Simulation summary

Task: estimate the LAK on r2SCAN geometries result for an In atom (with a share of the trapped electrons; neighbours O at 2.13, 2.13 and 2.33 Å; H at 2.24 Å; nearest metal In at 2.73 Å; 1.71 Å from the defect) at an O vacancy holding one H (charge -1; as H on metal; the missing O was bonded to 3 In; nearest metals In at 1.7 Å, In at 2.3 Å, In at 2.5 Å, In at 3.0 Å and In at 3.0 Å) in amorphous In-Zn oxide (In:Zn = 2:1) (remark: such values missed their lab check, which had only other elements; a learned potential made the glass; the structure isn't a minimum in HSE06; it may ionize in a larger cell; metals trap two of the electrons, and in HSE06 such forms are almost never as stable as charge +1).
Answer: ¹¹⁵In quadrupolar coupling constant C_Q -365 MHz and quadrupolar asymmetry parameter ηQ 0.49

Task: estimate the LAK on r2SCAN geometries result for an In atom (with a share of the trapped electrons; neighbours O at 2.09, 2.19, 2.21 and 2.57 Å; nearest metal In at 2.74 Å; 1.56 Å from the defect) at an O vacancy with one H 3.9 Å away (charge -1; as H on metal; the missing O was bonded to 2 In and 1 Ga; the metals nearest to the vacant site are In at 1.6 Å, In at 2.0 Å, In at 2.9 Å, In at 3.5 Å and Ga at 3.5 Å) in low-density amorphous structure of InGaZnO4 at 5.24 grams per cubic centimetre (remark: such values missed their lab check, which had only other elements; a learned potential made the glass; metals trap two of the electrons, and in HSE06 such forms are almost never as stable as charge +1).
Answer: ¹¹⁵In quadrupolar coupling constant C_Q -357 MHz and quadrupolar asymmetry parameter ηQ 0.09

Task: estimate the r2SCAN meta-GGA result for an In atom (bonded to 6 O at 2.17 to 2.33 Å) in a-InZnO (In:Zn = 5:1) (defect-free, melt-quenched sample 6) (remark: such values missed their lab check, which had only other elements; a learned potential made the glass).
Answer: ¹¹⁵In quadrupolar coupling constant C_Q 182 MHz and quadrupolar asymmetry parameter ηQ 0.70

Q: What does HSE06 on r2SCAN geometries give for an In atom (with a share of the trapped electrons; neighbours O at 2.12, 2.17 and 2.33 Å; nearest metal Zn at 2.62 Å; 2.9 Å from the defect) at interstitial H (charge -1; as a hydroxyl; nearest metals Zn at 2.5 Å, Ga at 2.7 Å, In at 2.7 Å, Zn at 2.7 Å and In at 2.9 Å) in amorphous In-Ga-Zn-O (In:Ga:Zn = 3:1:1) (remark: such values missed their lab check, which had only other elements; a learned potential made the glass; it may ionize in a larger cell; metals trap two of the electrons, and in HSE06 such forms are almost never as stable as charge +1)?
A: The ¹¹⁵In quadrupolar coupling constant C_Q is -344 MHz and the quadrupolar asymmetry parameter ηQ is 0.56.

Task: estimate the LAK on r2SCAN geometries result for an In atom (bonded to 5 O; 3.77 Å from the defect) at an O vacancy with one H 2.3 Å away (charge -1; as H on metal; the missing O was bonded to 3 In; the metals nearest to the vacant site are In at 1.3 Å, In at 2.0 Å, In at 2.5 Å, In at 3.7 Å and In at 3.8 Å) in amorphous In-Ga oxide (In:Ga = 3:1) (remark: such values missed their lab check, which had only other elements; a learned potential made the glass; the structure isn't a minimum in HSE06; it may ionize in a larger cell; metals trap two of the electrons, and in HSE06 such forms are almost never as stable as charge +1).
Answer: ¹¹⁵In quadrupolar coupling constant C_Q 131 MHz

Task: estimate the LAK on r2SCAN geometries result for an In atom (bonded to 7 O; 3.53 Å from the defect) at an O vacancy (charge 0; the missing O was bonded to 2 Ga; nearest metals Ga at 1.6 Å, Ga at 1.7 Å, Ga at 2.6 Å, In at 3.3 Å and In at 3.5 Å) in a-InGaO (In:Ga = 1:2) (remark: such values missed their lab check, which had only other elements; a learned potential made the glass).
Answer: ¹¹⁵In quadrupolar coupling constant C_Q -89 MHz

Task: estimate the r2SCAN meta-GGA result for an In atom (bonded to 6 O; 3.69 Å from the defect) at interstitial H (charge +1; as a hydroxyl; nearest metals Zn at 2.4 Å, In at 2.5 Å, Zn at 2.7 Å, In at 2.7 Å and Ga at 3.0 Å) in amorphous In-Ga-Zn-O (In:Ga:Zn = 2:1:3) (remark: such values missed their lab check, which had only other elements; a learned potential made the glass; includes a lasting rearrangement of the glass).
Answer: ¹¹⁵In quadrupolar coupling constant C_Q 214 MHz and quadrupolar asymmetry parameter ηQ 0.33

Q: What does r2SCAN meta-GGA give for an In atom (bonded to 6 O; 3.04 Å from the defect) at interstitial H (charge +1; as a hydroxyl; nearest metals Zn at 2.4 Å, Zn at 2.5 Å, Zn at 2.5 Å, In at 2.6 Å and In at 3.0 Å) in amorphous In-Ga-Zn-O (In:Ga:Zn = 2:1:2) (remark: such values missed their lab check, which had only other elements; a learned potential made the glass; includes a lasting rearrangement of the glass)?
A: The ¹¹⁵In quadrupolar coupling constant C_Q is 181 MHz and the quadrupolar asymmetry parameter ηQ is 0.79.

Q: What does r2SCAN meta-GGA give for an In atom (neighbours O at 2.05, 2.09, 2.11, 2.16 and 2.24 Å; nearest metal In at 3.13 Å; 3.68 Å from the defect) at an O vacancy (charge +2; the missing O was bonded to 3 In and 1 Ga; nearest metals Ga at 2.0 Å, In at 2.3 Å, In at 2.4 Å, In at 2.9 Å and In at 3.5 Å) in amorphous In-Ga-Zn-O (In:Ga:Zn = 10:1:1) (remark: such values missed their lab check, which had only other elements; a learned potential made the glass; includes a lasting rearrangement of the glass)?
A: The ¹¹⁵In quadrupolar coupling constant C_Q is 272 MHz and the quadrupolar asymmetry parameter ηQ is 0.64.

Q: What does r2SCAN meta-GGA give for an In atom (bonded to 6 O; 3.15 Å from the defect) at an O vacancy holding two H (charge 0; as two H on metals; the missing O was bonded to 1 Ga and 2 Zn; nearest metals Ga at 1.9 Å, Zn at 1.9 Å, Zn at 2.1 Å, Zn at 3.1 Å and Ga at 3.3 Å) in amorphous In-Ga-Zn-O (In:Ga:Zn = 1:1:2) (remark: such values missed their lab check, which had only other elements; a learned potential made the glass; the sign means little, as η is near 1)?
A: The ¹¹⁵In quadrupolar coupling constant C_Q is 136 MHz and the quadrupolar asymmetry parameter ηQ is 0.94.

Task: estimate the LAK on r2SCAN geometries result for an In atom (bonded to 6 O; 3.77 Å from the defect) at an O vacancy holding one H (charge -1; as H on metal; the missing O was bonded to 1 In and 2 Zn; nearest metals Zn at 1.8 Å, Zn at 2.0 Å, In at 2.1 Å, In at 3.3 Å and Ga at 3.4 Å) in amorphous In-Ga-Zn oxide (In:Ga:Zn = 3:1:2) (remark: such values missed their lab check, which had only other elements; a learned potential made the glass; it may ionize in a larger cell; metals trap two of the electrons, and in HSE06 such forms are almost never as stable as charge +1).
Answer: ¹¹⁵In quadrupolar coupling constant C_Q 222 MHz

Q: What does HSE06 on r2SCAN geometries give for an In atom (bonded to 5 O; to 6 O without the defect; 3.82 Å from the defect) at an O vacancy holding one H (charge +1; as H on metal; the missing O was bonded to 3 In and 1 Ga; nearest metals In at 2.0 Å, In at 2.1 Å, Ga at 2.4 Å, In at 2.6 Å and In at 3.8 Å) in amorphous In-Ga oxide (In:Ga = 1:1) (remark: such values missed their lab check, which had only other elements; a learned potential made the glass)?
A: The ¹¹⁵In quadrupolar coupling constant C_Q is 369 MHz.

Q: What does r2SCAN meta-GGA give for an In atom (bonded to 5 O at 2.09 to 2.23 Å) in amorphous In-Ga-Zn oxide (In:Ga:Zn = 2:3:1) (defect-free, quenched sample 7) (remark: such values missed their lab check, which had only other elements; a learned potential made the glass)?
A: The ¹¹⁵In quadrupolar coupling constant C_Q is 274 MHz and the quadrupolar asymmetry parameter ηQ is 0.72.

Q: What does HSE06 on r2SCAN geometries give for an In atom (bonded to 6 O; 2.67 Å from the defect) at interstitial H (charge +1; as a hydroxyl; nearest metals Zn at 2.3 Å, In at 2.4 Å, In at 2.6 Å, In at 2.7 Å and In at 3.5 Å) in amorphous In-Ga-Zn-O (In:Ga:Zn = 3:2:1) (remark: such values missed their lab check, which had only other elements; a learned potential made the glass)?
A: The ¹¹⁵In quadrupolar coupling constant C_Q is 178 MHz.

Task: estimate the LAK on r2SCAN geometries result for an In atom (bonded to 6 O; 2.87 Å from the defect) at interstitial H (charge +1; as a hydroxyl; nearest metals Zn at 2.4 Å, Zn at 2.4 Å, In at 2.6 Å, Ga at 2.7 Å and In at 2.9 Å) in amorphous In-Ga-Zn-O (In:Ga:Zn = 5:1:6) (remark: such values missed their lab check, which had only other elements; a learned potential made the glass).
Answer: ¹¹⁵In quadrupolar coupling constant C_Q -98 MHz

Task: estimate the LAK on r2SCAN geometries result for an In atom (bonded to 6 O; 3.91 Å from the defect) at interstitial H (charge +1; as a hydroxyl; nearest metals Ga at 2.6 Å, In at 2.6 Å, In at 2.8 Å, In at 3.0 Å and In at 3.3 Å) in amorphous In-Ga-Zn oxide (In:Ga:Zn = 4:1:1) (remark: such values missed their lab check, which had only other elements; a learned potential made the glass; the structure isn't a minimum in HSE06; includes a lasting rearrangement of the glass).
Answer: ¹¹⁵In quadrupolar coupling constant C_Q 113 MHz

Q: What does LAK on r2SCAN geometries give for an In atom (bonded to 5 O; 3.58 Å from the defect) at an O vacancy (charge 0; the missing O was bonded to 3 Ga; nearest metals Ga at 1.4 Å, Ga at 1.7 Å, Ga at 2.4 Å, Ga at 3.5 Å and In at 3.6 Å) in amorphous In-Ga-Zn-O (In:Ga:Zn = 1:4:1) (remark: such values missed their lab check, which had only other elements; a learned potential made the glass)?
A: The ¹¹⁵In quadrupolar coupling constant C_Q is 283 MHz.

Task: estimate the LAK on r2SCAN geometries result for an In atom (bonded to 5 O and 1 H; to 6 O without the defect; 2.30 Å from the defect) at an O vacancy holding one H (charge +1; as H on metal; the missing O was bonded to 3 In and 1 Zn; nearest metals In at 2.2 Å, In at 2.5 Å, Zn at 2.5 Å, In at 2.5 Å and In at 3.0 Å) in amorphous In-Ga-Zn-O (In:Ga:Zn = 1:3:6) (remark: such values missed their lab check, which had only other elements; a learned potential made the glass; the sign means little, as η is near 1).
Answer: ¹¹⁵In quadrupolar coupling constant C_Q 186 MHz

Task: estimate the LAK on r2SCAN geometries result for an In atom (bonded to 6 O; to 5 O without the defect; 2.98 Å from the defect) at interstitial H (charge -1; as a hydroxyl; nearest metals In at 2.3 Å, In at 2.6 Å, In at 2.7 Å, In at 2.9 Å and In at 3.0 Å) in In2O3 in the amorphous phase (remark: such values missed their lab check, which had only other elements; a learned potential made the glass; metals trap two of the electrons, and in HSE06 such forms are almost never as stable as charge +1; includes a lasting rearrangement of the glass; the sign means little, as η is near 1).
Answer: ¹¹⁵In quadrupolar coupling constant C_Q -138 MHz

Task: estimate the HSE06 on r2SCAN geometries result for an In atom (bonded to 5 O; 3.75 Å from the defect) at an O vacancy with one H 4.2 Å away (charge -1; as H on metal; the missing O was bonded to 4 Zn; the metals nearest to the vacant site are Zn at 1.5 Å, Zn at 1.7 Å, In at 2.1 Å, Zn at 2.7 Å and Zn at 3.3 Å) in amorphous In-Ga-Zn oxide (In:Ga:Zn = 1:1:4) (remark: such values missed their lab check, which had only other elements; a learned potential made the glass; it may ionize in a larger cell; metals trap two of the electrons, and in HSE06 such forms are almost never as stable as charge +1).
Answer: ¹¹⁵In quadrupolar coupling constant C_Q 208 MHz

Q: What does HSE06 on r2SCAN geometries give for an In atom (bonded to 5 O; 3.88 Å from the defect) at an O vacancy holding one H (charge +1; as H on metal; the missing O was bonded to 2 In and 2 Zn; nearest metals Zn at 1.9 Å, In at 2.1 Å, Zn at 2.6 Å, In at 3.0 Å and In at 3.6 Å) in a-InZnO (In:Zn = 1:1) (remark: such values missed their lab check, which had only other elements; a learned potential made the glass)?
A: The ¹¹⁵In quadrupolar coupling constant C_Q is -107 MHz.

Task: estimate the HSE06 on r2SCAN geometries result for an In atom (bonded to 5 O; 3.81 Å from the defect) at interstitial H (charge +1; as a hydroxyl; nearest metals In at 2.6 Å, Ga at 2.6 Å, In at 2.7 Å, In at 2.8 Å and In at 3.5 Å) in a-InGaO (In:Ga = 2:1) (remark: such values missed their lab check, which had only other elements; a learned potential made the glass).
Answer: ¹¹⁵In quadrupolar coupling constant C_Q -354 MHz

Q: What does HSE06 on r2SCAN geometries give for an In atom (bonded to 6 O at 2.10 to 2.43 Å) in amorphous In-Ga oxide (In:Ga = 1:5) (defect-free, quenched sample 7) (remark: such values missed their lab check, which had only other elements; a learned potential made the glass)?
A: The ¹¹⁵In quadrupolar coupling constant C_Q is 221 MHz.

Q: What does r2SCAN meta-GGA give for an In atom (with a share of the trapped electrons; neighbours O at 2.08, 2.10, 2.13 and 2.30 Å; nearest metal In at 2.94 Å; 3.59 Å from the defect) at interstitial H (charge -1; as a hydroxyl; nearest metals Zn at 2.3 Å, Zn at 2.4 Å, In at 2.5 Å, Zn at 2.7 Å and Ga at 2.8 Å) in amorphous In-Ga-Zn oxide (In:Ga:Zn = 5:1:3) (remark: such values missed their lab check, which had only other elements; a learned potential made the glass; the structure isn't a minimum in HSE06; it may ionize in a larger cell; metals trap two of the electrons, and in HSE06 such forms are almost never as stable as charge +1; includes a lasting rearrangement of the glass; the sign means little, as η is near 1)?
A: The ¹¹⁵In quadrupolar coupling constant C_Q is -77 MHz and the quadrupolar asymmetry parameter ηQ is 0.72.